First-principles data

We ran DFT (PBEsol) on LaYCuGe (space group #38) and found that its min. optical phonon freq. at Γ (imag. as negative) is 99.66 1/cm, its e-ph coupling constant is 0.779 and its mean free path of electrons at room temperature is 1.936 nm.
We ran mBJ on Mg$_5$CdO$_6$ (space group #187) (at the lattice parameters of Mg$_5$ZnO$_6$) and found that its strong-absorption edge at α = 10 × 10⁴ cm⁻¹ is 6.833 eV, its spectral reflectance at 589 nm is 5.183 %, its real refractive index (589 nm) is 1.590, its extinction coefficient k at 589 nm is 0.000, its real refractive index (193 nm) is 1.710 and its extinction coefficient k at 193 nm is 0.131.
We ran hybrid DFT (HSE06) on SbGa$_3$N$_3$As (space group #8) and found that its calculated minimum direct band gap is 0.798 eV.
We ran DFT (r2SCAN) on Cs$_3$Ag$_3$Sb$_2$ (space group #166) (remark: without LO-TO splitting) and found that its highest optical phonon frequency at Γ is 194 1/cm.
We ran rVV10 on HfNbN$_2$ (space group #187) (1:1 superlattice) and found that its cell volume per atom is 11.6 Å3/atom.
When NaPt2S3 (space group R-3m) (on the lattice of NaPt2Se3) is calculated with hybrid DFT (HSE06), the calculated band-gap energy is 1.86 eV.
When InGa$_3$P$_3$Sb (space group #156) (-0.8% equibiaxial strain in (11$\bar{2}$0)) is calculated with HSEsol+SOC, the cell volume per atom is 22.8 Å3/atom.
When CdIn$_2$PbO$_6$ (space group #146) is calculated with DFT (LDA), the formation energy is -1.49 eV per atom.
We ran AM05 on Na2HgCl4 (space group Cmmm) (remark: doubtful) and found that its m$_h$* (harmonic average over directions) is 2.139 m₀.
We ran DFT (r2SCAN) on Sr2AgCuS4 (space group C2/m) and found that its bulk modulus B is 51 GPa.
We ran hybrid DFT (HSE06) on Sc$_2$TeSe (space group #166) and found that its calculated band-gap energy is 0.00 eV.
We ran r2SCAN+D3(BJ) on CaMgGe$_3$ (space group #31) and found that its calculated band-gap energy is 0.00 eV.
When delafossite CuGaO$_2$ (space group #166) (uniaxially strained by +0.8% along [0001]) is calculated with MACE-MPA-0 (machine-learned potential), the energy relative to the unstrained structure is 0.769 meV atom⁻¹ and the stress along the uniaxial loading direction (positive for tension) is 2.683 GPa.
When SrZnCdF$_6$ (space group #149) (+2% equibiaxial strain in (0001)) is calculated with DFT (PBEsol), the calculated minimum direct band gap is 4.264 eV.
We ran hybrid DFT (HSE06) on beta-cristobalite SiO$_2$ (space group #122) (+0.8% equibiaxial strain in (001)) and found that its calculated band-gap energy is 7.54 eV. In experiments on unstrained SiO2 (amorphous), the band gap is 8.8 eV (photoconductivity threshold taken as the gap).
We ran DFT (PBEsol) on CuHg2TlTe4 (space group Cm) and found that its G$_{VRH}$ is 14.34 GPa, its aggregate Young's modulus Y (VRH) is 38.64 GPa, its Hill-averaged Poisson ratio is 0.347, its polycrystalline longitudinal elastic wave velocity v$_l$ is 2.850 km/s, its transverse wave speed c$_T$ in a polycrystalline solid is 1.378 km/s and its elastic Debye temperature θ$_D$ is 144.6 K.
We ran SevenNet-0 (machine-learned potential) on LaSeF (space group #186) and found that its elastic stiffness coefficient c$_{44}$ is 17.26 GPa and its Hill-averaged Poisson ratio is 0.342.
When FeCo2NiN (space group P4/mmm) is calculated with rVV10, the cell volume per atom is 10.7 Å3/atom.
We ran PBEsol+U+D3(BJ)-ATM on ZnInGaTe$_2$Se$_2$ (space group #5) (remark: doubtful) and found that its orientationally averaged electronic relative permittivity ε$_r$,∞ is 10.23 and its polarization-averaged long-wavelength refractive index is 3.199.
When LaCuGa6 (space group P4/mmm) (on the lattice of LaAgGa6) is calculated with HSE03, the calculated band-gap energy is 0.00 eV.
When ZrNb$_2$WP$_4$ (space group #25) is calculated with hybrid DFT (HSE06), the density of states within about 0.2 eV of the Fermi energy is 0.240 states/eV per atom.
When MnPbAl$_2$ (space group #139) (at the lattice parameters of MnGaAl$_2$) is calculated with LAK, the magnetic moment per atom is 0.71 μB/atom.
We ran DFT (r2SCAN) on LaRhSiN (space group #129) and found that its phonon contribution to the basal-plane electrical resistivity at room temperature is 42.63 μΩ cm, its phonon contribution to the c-axis resistivity at room temperature is 34.54 μΩ cm, its e-ph coupling constant is 0.597 and its mean free path of electrons at room temperature is 4.687 nm.
When GaAlP$_2$ (space group #160) (+1.5% biaxial strain in (0001), no Poisson relaxation) is calculated with DFT (PBEsol), the min. optical phonon freq. at Γ (imag. as negative) is 92.09 1/cm.